LAK on r2SCAN geometries gives an In atom (bonded to 5 O; to 4 O without the defect; 2.74 Å from the defect) at interstitial H (charge -1; as a hydroxyl; nearest metals Zn at 2.3 Å, Ga at 2.3 Å, Zn at 2.6 Å, Zn at 2.7 Å and In at 2.7 Å) in non-crystalline In–Ga–Zn oxide with [In]:[Ga]:[Zn] = 4:2:3 (remark: such values missed their lab check, which had only other elements; a learned potential made the glass; metals trap two of the electrons, and in HSE06 such forms are almost never as stable as charge +1) a quadrupole coupling C_Q of ¹¹⁵In of 150 MHz.

r²SCAN predicts that the substitutional-interstitial Rh-O pair (Rh on the Cu site) in copper (space group No. 225) (periodic simulation cell of 108 sites) has a Rh-O distance (in the most stable configuration found) of 4.06 Å.

LAK on r2SCAN geometries predicts that an In atom (neighbours O at 2.11, 2.18, 2.21, 2.21, 2.22 and 2.53 Å; nearest metal Zn at 2.91 Å; 3.64 Å from the defect) at an O vacancy holding one H (charge 0; as H on metal; the missing O was bonded to 2 In and 2 Zn; nearest metals In at 1.9 Å, In at 2.2 Å, Zn at 2.3 Å, Zn at 2.5 Å and In at 3.5 Å) in non-crystalline In–Ga–Zn oxide with [In]:[Ga]:[Zn] = 1:1:4 (remark: a learned potential made the glass; it may ionize in a larger cell; this form is never the stable one in HSE06) has a net s spin on the atom (in its PAW sphere) of 0.001 electrons, a net p spin on the atom (in its PAW sphere) of 0.001 electrons and a net d spin on the atom (in its PAW sphere) of 0.000 electrons.

rev-vdW-DF2//r2SCAN+rVV10 gives the reaction O-InMe2* + NH2 → O-InMe(CH2)* + NH3 (hydrogen abstraction by a radical; following O-H* + InMe3 → O-InMe2* + CH4; the grafted In is bonded to one O and one OH of the surface) on hydroxylated α-cristobalite SiO2(101) (single silanols, 4.9 OH/nm²) (1.63 nm² supercell) (remark: not checked against measurements; no other adsorption site was searched) an adsorption energy before reaction (negative if bound) of -0.21 eV.

HSE06 on r2SCAN geometries predicts that an O atom (bonded to 1 In, 1 Ga and 1 Zn; 2.82 Å from the defect) at interstitial H (charge -1; as a hydroxyl; nearest metals Ga at 2.4 Å, Ga at 2.4 Å, Zn at 2.6 Å, Zn at 3.1 Å and Zn at 3.1 Å) in amorphous form of InGaZnO4 (remark: such values missed their lab check; a learned potential made the glass; metals trap two of the electrons, and in HSE06 such forms are almost never as stable as charge +1; includes a lasting rearrangement of the glass; the sign means little, as η is near 1) has a quadrupole coupling C_Q of ¹⁷O of 4.13 MHz.

r2SCAN+rVV10 gives a lone copper adatom on a pseudomorphic Rh monolayer film on Ir(111) (remark: this method missed its lab check on metal adatoms; the program warned about an electronic state; the added element's arrangement is assumed) an adsorption energy from the free atom (negative if bound) of -3.497 eV.

HSE predicts that an O vacancy near the interface of SiO2 on Si0.5Ge0.5(001) strained to Si (0.7 Å into the amorphous SiO2 from interface 2, at a site bonded to 2 Si) (remark: one site in one model; this method missed its lab check) has an effective correlation energy U (charge +1) of -1.57 eV.

r²SCAN gives the N_Si defect in beta-silicon nitride (charge 0, C1 symmetry, local vibrational mode: the highest of 3 found about its light atoms, mostly of atoms other than the defect's N, in a phonon gap) (remark: its lab check passed, but had no case like this; further local modes may be missing) a harmonic wavenumber of 830 cm-1.

r2SCAN with HSE06 band edges predicts that interstitial Al in 4H-SiC (space group P63mc) (in the growth that favours it most, with chemical potentials relative to the elements of 0 eV for Al) (remark: a lower state may be missing; an unsure finite-size correction; not checked against measurements) has a formation energy with Fermi level at valence band top (charge +3) of 1.20 eV and a formation energy with Fermi level in mid gap of 5.91 eV.

r2SCAN+rVV10 predicts that substitutional chlorine on the sulfur sublattice of a suspended 2H-MoS2 monolayer at 2% compressive biaxial strain has a most stable charge with Fermi level in mid gap of 1 e.

transition-state theory on ωB97M-V//r2SCAN+rVV10 predicts that the reaction C5H13O3Si* + H2 → C5H14O3Si + H* at a full inhibitor layer of trimethoxy(propyl)silane (bound by Si(nPr)(OMe)3 + H* → SiC5H13O2* + CH4O; 2.5 per nm²) on amorphous HfO2 surface with an OH density of 6.7 nm⁻² (1.19 nm² supercell, gas pressure 10 Pa) (remark: r2SCAN+rVV10 missed its lab check on layers' densities and losses; a higher saddle may lie on the way; an approximate top, which may be no true saddle; an unconfirmed saddle; one patch of a glass that a learned potential made; the loss may only thin the layer; the reference surface relaxed to a lower form; the saddle may be that of another motion; with estimated vibrations) has a log10 of the net rate per site in s⁻¹, ignoring competing reactions (150 °C) of -21.7, a log10 of the net rate per site in s⁻¹, ignoring competing reactions (250 °C) of -15.5, a log10 of the net rate per site in s⁻¹, ignoring competing reactions (350 °C) of -11.6 and a log10 of the net rate per site in s⁻¹, ignoring competing reactions (450 °C) of -9.4.

ωB97M-V//PBE0-D3(BJ) gives the gas-phase reaction Zn(iPrCp)2 → Zn(iPrCp) + iPrCp (remark: not checked against measurements) a bond dissociation enthalpy at 298 K of 249.9 kJ/mol, a Gibbs energy of reaction at 298 K and 1 bar of 185 kJ/mol, a Gibbs energy of reaction at 500 K and 1 bar of 137 kJ/mol and a Gibbs energy of reaction at 700 K and 1 bar of 90 kJ/mol.

r2SCAN+rVV10 gives monolayer α-In2Se3 (at -2% biaxial strain, in a form with sixfold metals and the middle anion moved along a lattice vector, on the polar form's lattice) (remark: not checked against measurements) an energy relative to the polar form of -39.63 meV per 5-atom cell.

DD-PBE0 gives H_i in a-In-Sn-Zn-O (In:Sn:Zn = 3:1:2) (model 4 (145 atoms/cell), Fermi level at E_C, reservoir ½H2) (remark: a learned potential made the glass; not checked against measurements) a formation energy at the most stable site (charge +1) of -0.87 eV, a formation energy at the most stable site (charge -1, counting only the hydride at -1) of 0.80 eV and a formation energy at the most stable site (charge -1, as a hydroxyl beside two trapped electrons) of -0.37 eV.

r2SCAN+rVV10//rev-vdW-DF2 gives the reaction WH2Cp2* → WHCp2* + H* on W(110) (remark: this method puts whole depositions too far uphill) a reaction energy (each species adsorbed separately) of -0.29 eV.

ωB97M-V//ωB97X-D3(BJ) predicts that the gas-phase dissociative electron attachment e⁻ + Htriaz → triaz + H⁻ (parent molecule: 1,3-diisopropyltriazene, triaz: the neutral radical of the 1,3-diisopropyltriazenido ligand) (remark: not checked against measurements) has a thermochemical threshold energy at 0 K of 3.16 eV.

a collision-limit estimate on CCSD(T)//PBE0-D3(BJ) with Lindemann falloff gives the gas-phase reaction MoHCp(CO)3 → MoHCp(CO)2 + CO (remark: not checked against measurements; a ground state's spin is unsure) a log10 of an upper bound on the rate constant in s⁻¹ (300 °C, in 100 Pa of N2) of -1.2.

r2SCAN+rVV10 gives a Cu monomer on bare TiC(100) (remark: this method missed its lab check on metal adatoms) an adsorption energy from the free atom (negative if bound) of -2.616 eV.

PBEsol on HSE06 geometries predicts that the As_Al defect in 2H-aluminum nitride (charge -3, spin 1/2, about C1 symmetry, nucleus: As with 1 N at 2.01 Å and 2 Al at 2.52 to 2.58 Å, part of the defect and with the most spin) (remark: this charge is never the stable one) has a quadrupole coupling eQVzz/h of ⁷⁵As of -296 MHz and a net spin on the atom (in its Voronoi cell) of 0.411 electrons.

GGA-PBEsol predicts that wurtzite Ga0.75Sc0.25N with In on 2.08% of the cation sites (stress-free, one quasi-random Ga35Sc12InN48 cell) (remark: not checked against measurements) has a lattice constant a of 3.274 Å and a lattice constant c of 5.211 Å.

ωB97X-D3(BJ) gives the first-order saddle point on the gas-phase potential energy surface for CH3C(O)OH + cyclo[OSiH2OSiH2OSiH2OSiH2] → CH3C(O)OSiH2OSiH2OSiH2OSiH2OH (singlet path; second reactant: a molecular model of a siloxane ring of four Si; surface modeled: silica) a H-O distance (breaking bond) of 1.41 Å, a H-O Mayer bond order (breaking bond) of 0.32, a Si-O distance (breaking bond) of 1.90 Å, a Si-O Mayer bond order (breaking bond) of 0.62, a H-O distance (forming bond) of 1.05 Å and a H-O Mayer bond order (forming bond) of 0.71.

r2SCAN-D4//ωB97X-D3(BJ) predicts that the dissociation of LuH2 into LuH and H in the gas phase (remark: not checked against measurements) has a bond dissociation energy at 0 K of 2.59 eV.

HSE06 + Boltzmann transport with a constant relaxation time gives Nb7As4 (space group No. 12) (r2SCAN-relaxed structure, b < c < a) (remark: the same calculation in r2SCAN missed its lab check on Hall coefficients for a constant mean free path; a component's sign depends on the scattering that is assumed) an ordinary weak-field Hall coefficient at 295 K (negative if electron-like) (averaged over directions) of -2.83 ×10⁻¹⁰ m³/C.

PBEsol ΔSCF on r2SCAN+rVV10 geometries gives a C atom (in C5CrO5; bonded to O and Cr, and to 2 Ru and Al of the surface; one of 2 alike) of reacted Cr(CO)6 (split into C5CrO5 (on Al and Ru) and CO (on Al and Ru)) on bare (110) face of RuAl (adsorbate coverage of 1.00 per nm²) (remark: not checked against measurements; other products may be lower) a core-level C 1s binding-energy shift (relative to C bonded to O and Cr in gaseous Cr(CO)6, after adding the adsorbate-free surface's work function) of -3.54 eV.